## orthorhombic Al6Sr2O11 (space group Pnnm)
DFT (r2SCAN) results
modulus of rigidity (G): 71 GPa
Young's modulus E: 178 GPa

## orthorhombic Sn3Cu2Ca2 (space group Cmcm)
r²SCAN+rVV10 results
modulus of rigidity (G): 39 GPa
Young's modulus E: 97 GPa

## CsTbMgTe3 (space group Cmcm)
r²SCAN+rVV10 results
modulus of rigidity (G): 14 GPa
Young's modulus E: 35 GPa

## Cu2HgSnTe4 (space group I-4)
r²SCAN+rVV10 results
modulus of rigidity (G): 20 GPa
Young's modulus E: 54 GPa

## tetragonal MoTaN (space group P4/nmm)
DFT-PBEsol results
modulus of rigidity (G): 185 GPa
Young's modulus E: 466 GPa

## orthorhombic GaCo4Mn3 (space group Imm2)
DFT (r2SCAN) results
modulus of rigidity (G): 80 GPa
Young's modulus E: 201 GPa

## L12 Zn3Nb
DFT (r2SCAN) results
modulus of rigidity (G): 81 GPa
Young's modulus E: 204 GPa

## Y6GaS4 (space group Cmcm)
r²SCAN+rVV10 results
modulus of rigidity (G): 43 GPa
Young's modulus E: 111 GPa